First-principles data

rSCAN run on Ti2AlS4 (Fd-3m, #227), at 9 GPa finished: density of states within about 0.4 eV of the Fermi level = 0.615 states/eV per atom
PBEsol run on In4Al2N5P (Cm), +3.6% biaxial strain in the (001) plane, other dimensions held finished: density of states within about 0.4 eV of the Fermi level = 0.062 states/eV per atom, energy relative to the unstrained cell = 33.67 meV/atom, mean in-plane stress, positive in tension = 9.407 GPa
rev-vdW-DF2 run on ordered SnSe0.5Te1.5 (Imm2, #44), on the lattice of Mo2SeTe3 finished: density of states within about 0.4 eV of the Fermi level = 0.614 states/eV per atom
LDA run on Ti3CN2 (C2/c, #15) finished: density of states within about 0.4 eV of the Fermi level = 0.345 states/eV per atom
PBE run on MoRe3S4Te4 (R3m), -1.5% biaxial strain in the (0001) plane finished: density of states within about 0.4 eV of the Fermi level = 0.245 states/eV per atom, energy relative to the unstrained cell = 4.446 meV/atom, mean in-plane stress, positive in tension = -2.148 GPa
PBEsol run on Fe3CoPt4Ag4 (Pmm2), on the lattice of Fe3CoPt4Ni4 finished: density of states within about 0.4 eV of the Fermi level = 0.833 states/eV per atom, spin polarisation near the Fermi level = -59.54 %, largest spin moment on one atom = 3.041 μB
PBE run on spinel cobalt(II) orthosilicate, +2% uniaxial strain along [001] finished: density of states within about 0.4 eV of the Fermi level = 0.600 states/eV per atom, spin polarisation near the Fermi level = -97.79 %, largest spin moment on one atom = 2.594 μB, energy relative to the unstrained cell = 2.380 meV/atom, uniaxial stress, positive in tension = 4.050 GPa [measured: unstrained Co2SiO4 (olivine, Pnma): ordered moment 3.37 μB (single crystal, for Co, 2.5 K, Co2 site (x,1/4,z), total moment, single-crystal neutron diffraction)]
rVV10 run on Bi8Se9 (R-3m, #166), on the lattice of Bi8Te9 finished: density of states within about 0.4 eV of the Fermi level = 0.182 states/eV per atom
PBEsol run on hexagonal pentatantalum trisilicide (P63/mcm, #193) finished: density of states within about 0.4 eV of the Fermi level = 0.614 states/eV per atom
AM05 run on cobalt monosilicide (CoSi) (Pnma, #62) finished: density of states within about 0.4 eV of the Fermi level = 0.581 states/eV per atom, largest spin moment on one atom = 0.001 μB
RPBE run on Lu2ScTl9 (P-3m1, #164) finished: density of states within about 0.4 eV of the Fermi level = 0.553 states/eV per atom
PBEsol run on vanadia (V2O5) (Pmma, #51), on the lattice of Ta2O5 finished: density of states within about 0.4 eV of the Fermi level = 0.240 states/eV per atom
GFN1-xTB (tight binding) run on Mo3ReS5Se3 (Pm, #6), -1.5% biaxial strain in the (001) plane (remark: doubtful: it relaxed to a cell whose proportions differ from the given one's by over 8%) finished: density of states within about 0.4 eV of the Fermi level = 0.291 states/eV per atom, energy relative to the unstrained cell = 3.708 meV/atom, mean in-plane stress, positive in tension = -1.956 GPa
PBE run on Ba4Sn3PbO12 (Im-3m, #229) finished: density of states within about 0.4 eV of the Fermi level = 0.044 states/eV per atom
PBE run on Hf3W3Al2C4 (P3m1, #156) finished: density of states within about 0.4 eV of the Fermi level = 0.370 states/eV per atom
GFN1-xTB (tight binding) run on WMo2VS8 (Imm2, #44), +2.25% shear strain between [001] and [010] (remark: doubtful: it relaxed to a cell whose proportions differ from the given one's by over 8%) finished: density of states within about 0.4 eV of the Fermi level = 0.394 states/eV per atom, energy relative to the unstrained cell = 0.131 meV/atom, shear stress = 0.106 GPa